yttrium pyrosilicate (Y$_{2}$Si$_{2}$O$_{7}$), (110) slab, ≈11-Å-thick layer by PBE => lattice constant a 4.782 Å, lattice constant b 5.700 Å, mean distance to the nearest neighbour 1.749 Å, height between the outermost atoms 9.704 Å
rhombohedral AlInAsSb (space group R3m, No. 160), (11$\bar{2}$0)-oriented surface, film thickness 4.4 Å by PBE => ionization energy 5.19 eV